Calculated properties

the manganese iron oxide Mn₄FeO₈ in C2/m was studied in r²SCAN+U, where its C11 equals 261 GPa, its C12 equals 74.1 GPa, its C13 equals 41.1 GPa, its C22 equals 315 GPa, its C23 equals 44.1 GPa and its C33 equals 106 GPa.
Within DFT-r2SCAN, LuCuSn in P63/mmc is found to have a C11 of 177 GPa, a C12 of 80.5 GPa, a C13 of 54.6 GPa, a C33 of 91.2 GPa and a C44 of 58.1 GPa.
the niobium cobalt phosphide NbCoP in Pnma was studied in DFT-r2SCAN, where its C11 equals 409 GPa, its C12 equals 183 GPa, its C13 equals 149 GPa, its C22 equals 385 GPa, its C23 equals 183 GPa and its C33 equals 398 GPa.
intermetallic V₂CrFe in P4/mmm was studied in DFT-r2SCAN, where its C11 equals 282 GPa, its C12 equals 42.7 GPa, its C13 equals 38.1 GPa, its C33 equals 299 GPa, its C44 equals 83.4 GPa and its C66 equals 78.2 GPa.
Within DFT-r2SCAN, the iron germanide Fe₃Ge in Pm3̄m is found to have a C11 of 224 GPa, a C12 of 143 GPa and a C44 of 112 GPa.
MgZn4Ga5 in C2/m was studied in DFT-r2SCAN (remark: elastically unstable), where its C46 equals 4.6 GPa.
Sr₅Si₂As in I4/mcm was studied in DFT-r2SCAN, where its C11 equals 81.6 GPa, its C12 equals 16.6 GPa, its C13 equals 20.5 GPa, its C33 equals 52.7 GPa, its C44 equals 25.0 GPa and its C66 equals 31.3 GPa.
SrAgScSe3 in C2/m was studied in DFT-r2SCAN, where its C46 equals 0.5 GPa.
Within r²SCAN+rVV10, KSmGeSe₄ in P2₁ is found to have a C46 of 0.6 GPa.
Within r²SCAN+rVV10, C₁₂H₁₂Eu₂O₁₆ in P1̄ is found to have a C11 of 56.4 GPa, a C12 of 30.0 GPa, a C13 of 37.1 GPa, a C22 of 40.3 GPa, a C23 of 33.6 GPa and a C33 of 105 GPa.
Ti₂CO in I4₁/amd was studied in DFT-r2SCAN, where its C11 equals 552 GPa, its C12 equals 116 GPa, its C13 equals 110 GPa, its C33 equals 402 GPa, its C44 equals 147 GPa and its C66 equals 168 GPa.
intermetallic Ca₂ZrIr₃ in P6₃/mmc was studied in DFT-r2SCAN, where its C11 equals 220 GPa, its C12 equals 90.3 GPa, its C13 equals 96.5 GPa, its C33 equals 229 GPa and its C44 equals 26.0 GPa.